## Cd (0001)–polar orthorhombic hafnia-type ZrO2 (210) interface
r2SCAN+rVV10 with HSE06 band edges results
Schottky barrier Φn: 1.80 eV

## Pd2Si in contact with Cd2SeTe (001)
r2SCAN with HSE06 band edges results
remark: this method failed a lab check: a barrier's change between two contacts on one III–V crystal; this method failed a lab check: a barrier's change between two nitrides or other such compounds on Si or Ge
Schottky barrier Φn: 0.04 eV
Schottky barrier Φp: 1.05 eV